Task: estimate the DFT-r2SCAN result for Li8MgNi [P4mm].
Answer: formation energy 0.0 eV/atom

Task: estimate the DFT-r2SCAN result for Sn3SiO5 [Cc].
Answer: formation energy -1.8 eV/atom

Task: estimate the DFT-r2SCAN result for orthorhombic AcRhO3 [Pnma, #62].
Answer: formation energy -2.4 eV/atom

Task: estimate the DFT-HSE06 result for monoclinic YHF2 [P2_1/m, #11].
Answer: formation energy -3.1 eV/atom